First-principles data

## amorphous GaZnO_x (Ga/Zn = 5/1), O atom (bonded to 2 Ga and 1 Zn at 1.83 to 1.93 Å), defect-free, quenched sample 7
r²SCAN with semicore states results
remark: such values missed their lab check; a learned potential made the glass
electric quadrupole coupling constant C_Q of the O-17 nucleus: 5.75 MHz

## amorphous Ga-Zn oxide (Ga:Zn = 1:2), O atom (bonded to 1 Ga and 3 Zn; 3.86 Å from the defect) at an O vacancy (charge +2; the missing O was bonded to 4 Zn; nearest metals Zn at 2.2 Å, Zn at 2.6 Å, Zn at 2.8 Å, Ga at 3.1 Å and Zn at 3.3 Å)
r²SCAN results
remark: such values missed their lab check; a learned potential made the glass; includes a lasting rearrangement of the glass
electric quadrupole coupling constant C_Q of the O-17 nucleus: 2.27 MHz
asymmetry parameter of the nuclear quadrupole interaction: 0.47

## amorphous mixed oxide of indium, gallium and zinc in the atomic proportions 1:3:6, O atom (bonded to 1 Ga and 3 Zn; 3.42 Å from the defect) at an O vacancy (charge +2; the missing O was bonded to 1 Ga and 2 Zn; nearest metals Zn at 2.3 Å, Zn at 2.4 Å, Ga at 2.5 Å, Zn at 2.9 Å and Ga at 3.0 Å)
HSE06 on r²SCAN geometries results
remark: such values missed their lab check; a learned potential made the glass; the sign means little, as η is near 1
electric quadrupole coupling constant C_Q of the O-17 nucleus: -3.07 MHz

## amorphous InGaO_x (In/Ga = 1/2), O atom (bonded to 1 In and 3 Ga; 3.07 Å from the defect) at an O vacancy (charge 0; the missing O was bonded to 3 Ga; nearest metals Ga at 1.5 Å, Ga at 1.5 Å, Ga at 2.4 Å, Ga at 3.0 Å and Ga at 3.0 Å)
LAK on r²SCAN geometries results
remark: such values missed their lab check; a learned potential made the glass
electric quadrupole coupling constant C_Q of the O-17 nucleus: 2.87 MHz

## amorphous In-Ga-Zn oxide (In:Ga:Zn = 10:1:1), O atom (bonded to 2 In and 1 Zn at 1.91 to 2.14 Å), defect-free, quenched sample 6
LAK on r²SCAN geometries results
remark: such values missed their lab check; a learned potential made the glass
electric quadrupole coupling constant C_Q of the O-17 nucleus: -2.66 MHz

## amorphous InZnO_x (In/Zn = 1/1), O atom (bonded to 1 In and 3 Zn; 3.30 Å from the defect) at an O vacancy (charge +2; the missing O was bonded to 2 In and 2 Zn; nearest metals Zn at 2.1 Å, Zn at 2.2 Å, In at 2.3 Å, In at 2.8 Å and In at 3.3 Å)
LAK on r²SCAN geometries results
remark: such values missed their lab check; a learned potential made the glass
electric quadrupole coupling constant C_Q of the O-17 nucleus: 3.55 MHz

## amorphous GaZnO_x (Ga/Zn = 2/1), O atom (bonded to 3 Ga; to 4 Ga without the defect; 2.69 Å from the defect) at interstitial H (charge +1; as a hydroxyl; nearest metals Ga at 2.4 Å, Ga at 2.6 Å, Zn at 2.6 Å, Ga at 2.6 Å and Zn at 3.2 Å)
HSE06 on r²SCAN geometries results
remark: such values missed their lab check; a learned potential made the glass
electric quadrupole coupling constant C_Q of the O-17 nucleus: 4.18 MHz

## amorphous InGaO_x (In/Ga = 2/1), O atom (bonded to 3 In and 1 Ga at 1.82 to 2.40 Å), defect-free, quenched sample 3
LAK on r²SCAN geometries results
remark: such values missed their lab check; a learned potential made the glass
electric quadrupole coupling constant C_Q of the O-17 nucleus: -1.41 MHz

## underdense amorphous InGaZnO$_{4}$ of density 4.75 g/cm³, O atom (neighbours Zn at 1.96 Å (which has 4 O), In at 2.28 Å (5 O), In at 2.30 Å (6 O), In at 2.31 Å (3 O); 3.04 Å from the defect) at an O vacancy with one H 3.0 Å away (charge -1; as H on metal; the missing O was bonded to 2 In and 1 Zn; the metals nearest to the vacant site are In at 1.4 Å, In at 2.4 Å, Zn at 2.6 Å, Ga at 3.1 Å and In at 3.7 Å)
LAK on r²SCAN geometries results
remark: such values missed their lab check; a learned potential made the glass; metals trap two of the electrons, and in HSE06 such forms are almost never as stable as charge +1; the sign means little, as η is near 1
electric quadrupole coupling constant C_Q of the O-17 nucleus: -1.98 MHz
asymmetry parameter of the nuclear quadrupole interaction: 0.86

## amorphous InZnO_x (In/Zn = 1/2), O atom (bonded to 1 In and 3 Zn; 2.78 Å from the defect) at interstitial H (charge -1; as H on metal; nearest metals In at 1.8 Å, Zn at 1.9 Å, Zn at 2.1 Å, In at 2.9 Å and In at 2.9 Å)
HSE06 on r²SCAN geometries results
remark: such values missed their lab check; a learned potential made the glass; usually not the lowest form at this charge
electric quadrupole coupling constant C_Q of the O-17 nucleus: 4.70 MHz

## amorphous Ga-Zn oxide (Ga:Zn = 1:1), O atom (bonded to 2 Ga and 2 Zn; 2.74 Å from the defect) at an O vacancy holding two H (charge 0; as two H on metals; the missing O was bonded to 2 Ga and 1 Zn; nearest metals Ga at 1.8 Å, Ga at 2.1 Å, Zn at 2.1 Å, Ga at 3.5 Å and Zn at 3.7 Å)
HSE06 on r²SCAN geometries results
remark: such values missed their lab check; a learned potential made the glass
electric quadrupole coupling constant C_Q of the O-17 nucleus: 2.80 MHz

## amorphous mixed oxide of indium, gallium and zinc in the atomic proportions 1:4:1, O atom (bonded to 3 Ga; 2.83 Å from the defect) at an O vacancy holding one H (charge -1; as H on metal; the missing O was bonded to 1 In and 2 Ga; nearest metals Ga at 1.8 Å, Ga at 2.0 Å, In at 2.5 Å, Zn at 3.3 Å and Ga at 3.4 Å)
LAK on r²SCAN geometries results
remark: such values missed their lab check; a learned potential made the glass; it may ionize in a larger cell; metals trap two of the electrons, and in HSE06 such forms are almost never as stable as charge +1
electric quadrupole coupling constant C_Q of the O-17 nucleus: 5.51 MHz

## amorphous InZnO_x (In/Zn = 1/3), O atom (bonded to 1 In and 3 Zn; 3.33 Å from the defect) at an O vacancy with one H 3.5 Å away (charge -1; as H on metal; the missing O was bonded to 1 In and 3 Zn; the metals nearest to the vacant site are Zn at 1.5 Å, Zn at 2.0 Å, Zn at 2.1 Å, In at 2.1 Å and In at 3.5 Å)
r²SCAN results
remark: such values missed their lab check; a learned potential made the glass; it may ionize in a larger cell; metals trap two of the electrons, and in HSE06 such forms are almost never as stable as charge +1; the sign means little, as η is near 1
electric quadrupole coupling constant C_Q of the O-17 nucleus: 2.85 MHz
asymmetry parameter of the nuclear quadrupole interaction: 0.92

## amorphous In-Ga-Zn oxide (In:Ga:Zn = 1:2:1), O atom (bonded to 1 In and 2 Ga; 2.07 Å from the defect) at an O vacancy (charge +2; the missing O was bonded to 1 In and 3 Ga; nearest metals In at 2.0 Å, Ga at 2.3 Å, Ga at 2.3 Å, Ga at 2.6 Å and Ga at 3.4 Å)
r²SCAN results
remark: such values missed their lab check; a learned potential made the glass; includes a lasting rearrangement of the glass
electric quadrupole coupling constant C_Q of the O-17 nucleus: 5.77 MHz
asymmetry parameter of the nuclear quadrupole interaction: 0.48

## amorphous mixed oxide of indium, gallium and zinc in the atomic proportions 2:3:1, O atom (bonded to 3 Ga; 2.36 Å from the defect) at an O vacancy holding one H (charge -1; as H on metal; the missing O was bonded to 1 In, 2 Ga and 1 Zn; nearest metals Zn at 1.6 Å, Ga at 2.0 Å, Ga at 2.1 Å, In at 2.5 Å and Ga at 2.9 Å)
HSE06 on r²SCAN geometries results
remark: such values missed their lab check; a learned potential made the glass; it may ionize in a larger cell; metals trap two of the electrons, and in HSE06 such forms are almost never as stable as charge +1
electric quadrupole coupling constant C_Q of the O-17 nucleus: 4.70 MHz

## amorphous InGaO_x (In/Ga = 1/5), O atom (bonded to 1 In and 2 Ga; 2.63 Å from the defect) at interstitial H (charge +1; as a hydroxyl; nearest metals Ga at 2.3 Å, Ga at 2.5 Å, Ga at 2.5 Å, Ga at 2.7 Å and Ga at 3.2 Å)
HSE06 on r²SCAN geometries results
remark: such values missed their lab check; a learned potential made the glass
electric quadrupole coupling constant C_Q of the O-17 nucleus: 5.83 MHz

## am-Ga$_{2}$O$_{3}$, O atom (bonded to 3 Ga; 3.69 Å from the defect) at an O vacancy holding one H (charge +1; as H on metal; the missing O was bonded to 3 Ga; nearest metals Ga at 1.9 Å, Ga at 1.9 Å, Ga at 2.2 Å, Ga at 3.2 Å and Ga at 3.4 Å)
LAK on r²SCAN geometries results
remark: such values missed their lab check; a learned potential made the glass
electric quadrupole coupling constant C_Q of the O-17 nucleus: 6.39 MHz

## amorphous mixed oxide of indium, gallium and zinc in the atomic proportions 3:2:1, O atom (bonded to 1 In, 1 Ga and 1 Zn at 1.88 to 2.11 Å), defect-free, quenched sample 3
r²SCAN with semicore states results
remark: such values missed their lab check; a learned potential made the glass
electric quadrupole coupling constant C_Q of the O-17 nucleus: 2.64 MHz

## amorphous mixed oxide of indium, gallium and zinc in the atomic proportions 2:1:3, O atom (bonded to 2 In, 1 Ga and 1 Zn; 3.27 Å from the defect) at interstitial H (charge -1; as a hydroxyl; nearest metals In at 2.5 Å, In at 2.5 Å, Zn at 2.9 Å, In at 2.9 Å and Zn at 3.0 Å)
LAK on r²SCAN geometries results
remark: such values missed their lab check; a learned potential made the glass; metals trap two of the electrons, and in HSE06 such forms are almost never as stable as charge +1; includes a lasting rearrangement of the glass
electric quadrupole coupling constant C_Q of the O-17 nucleus: -1.79 MHz

## amorphous In-Ga-Zn oxide (In:Ga:Zn = 4:1:1), O atom (bonded to 3 In; to 4 In without the defect; 3.21 Å from the defect) at interstitial H (charge -1; as a hydroxyl; nearest metals In at 2.6 Å, In at 2.7 Å, In at 2.7 Å, In at 2.7 Å and In at 2.7 Å)
r²SCAN results
remark: such values missed their lab check; a learned potential made the glass; the structure isn't a minimum in HSE06; it may ionize in a larger cell; metals trap two of the electrons, and in HSE06 such forms are almost never as stable as charge +1
electric quadrupole coupling constant C_Q of the O-17 nucleus: 4.84 MHz
asymmetry parameter of the nuclear quadrupole interaction: 0.09

## amorphous In-Ga-Zn oxide (In:Ga:Zn = 1:1:2), O atom (bonded to 3 In and 1 Zn; 2.99 Å from the defect) at interstitial H (charge -1; as H on metal; nearest metals Zn at 1.7 Å, Zn at 1.8 Å, Zn at 2.8 Å, Zn at 3.0 Å and In at 3.0 Å)
HSE06 on r²SCAN geometries results
remark: such values missed their lab check; a learned potential made the glass; usually not the lowest form at this charge
electric quadrupole coupling constant C_Q of the O-17 nucleus: 2.09 MHz

## amorphous InZnO_x (In/Zn = 5/1), O atom (bonded to 4 In at 2.09 to 2.42 Å), defect-free, quenched sample 4
LAK on r²SCAN geometries results
remark: such values missed their lab check; a learned potential made the glass; the sign means little, as η is near 1
electric quadrupole coupling constant C_Q of the O-17 nucleus: 2.66 MHz

## amorphous mixed oxide of indium, gallium and zinc in the atomic proportions 2:1:2, O atom (bonded to 2 In and 1 Ga; 2.91 Å from the defect) at interstitial H (charge -1; as a hydroxyl; nearest metals In at 2.6 Å, In at 2.7 Å, Ga at 2.7 Å, In at 2.8 Å and In at 3.0 Å)
HSE06 on r²SCAN geometries results
remark: such values missed their lab check; a learned potential made the glass; it may ionize in a larger cell; metals trap two of the electrons, and in HSE06 such forms are almost never as stable as charge +1; includes a lasting rearrangement of the glass
electric quadrupole coupling constant C_Q of the O-17 nucleus: 4.94 MHz

## amorphous InGaO_x (In/Ga = 1/1), O atom (bonded to 2 In and 1 Ga; 2.60 Å from the defect) at an O vacancy (charge 0; the missing O was bonded to 3 Ga; nearest metals Ga at 1.4 Å, Ga at 1.9 Å, Ga at 2.3 Å, In at 3.4 Å and Ga at 3.7 Å)
r²SCAN results
remark: such values missed their lab check; a learned potential made the glass; the sign means little, as η is near 1
electric quadrupole coupling constant C_Q of the O-17 nucleus: 4.72 MHz
asymmetry parameter of the nuclear quadrupole interaction: 0.90

## amorphous InGaO_x (In/Ga = 3/1), O atom (bonded to 4 In at 2.09 to 2.26 Å), defect-free, quenched sample 5
r²SCAN with semicore states results
remark: such values missed their lab check; a learned potential made the glass
electric quadrupole coupling constant C_Q of the O-17 nucleus: -1.75 MHz

## amorphous InZnO_x (In/Zn = 2/1), O atom (bonded to 1 In and 2 Zn; 1.79 Å from the defect) at interstitial H (charge -1; as a hydroxyl; nearest metals Zn at 2.5 Å, In at 2.6 Å, In at 2.6 Å, Zn at 2.7 Å and In at 2.9 Å)
HSE06 on r²SCAN geometries results
remark: such values missed their lab check; a learned potential made the glass; it may ionize in a larger cell; metals trap two of the electrons, and in HSE06 such forms are almost never as stable as charge +1; includes a lasting rearrangement of the glass
electric quadrupole coupling constant C_Q of the O-17 nucleus: 4.99 MHz

## amorphous GaZnO_x (Ga/Zn = 1/5), O atom (bonded to 1 Ga and 3 Zn; 3.03 Å from the defect) at an O vacancy (charge +2; the missing O was bonded to 1 Ga and 2 Zn; nearest metals Zn at 2.0 Å, Zn at 2.7 Å, Ga at 2.7 Å, Zn at 2.8 Å and Zn at 3.0 Å)
r²SCAN results
remark: such values missed their lab check; a learned potential made the glass; includes a lasting rearrangement of the glass
electric quadrupole coupling constant C_Q of the O-17 nucleus: 2.85 MHz
asymmetry parameter of the nuclear quadrupole interaction: 0.44

## amorphous mixed oxide of indium, gallium and zinc in the atomic proportions 5:1:6, O atom (bonded to 1 In and 3 Zn at 1.89 to 2.29 Å), defect-free, quenched sample 5
r²SCAN with semicore states results
remark: such values missed their lab check; a learned potential made the glass
electric quadrupole coupling constant C_Q of the O-17 nucleus: 2.47 MHz

## amorphous mixed oxide of indium, gallium and zinc in the atomic proportions 3:1:1, O atom (bonded to 1 In, 1 Ga and 1 Zn at 1.82 to 2.09 Å) (the higher in coupling of 2 such), defect-free, quenched sample 8
r²SCAN with semicore states results
remark: such values missed their lab check; a learned potential made the glass
electric quadrupole coupling constant C_Q of the O-17 nucleus: 4.68 MHz

## amorphous In-Zn oxide (In:Zn = 1:5), O atom (bonded to 1 In and 3 Zn; 3.62 Å from the defect) at an O vacancy (charge 0; the missing O was bonded to 4 Zn; nearest metals Zn at 1.6 Å, Zn at 1.8 Å, Zn at 1.8 Å, Zn at 2.2 Å and Zn at 2.7 Å)
HSE06 on r²SCAN geometries results
remark: such values missed their lab check; a learned potential made the glass; it may ionize in a larger cell
electric quadrupole coupling constant C_Q of the O-17 nucleus: 2.68 MHz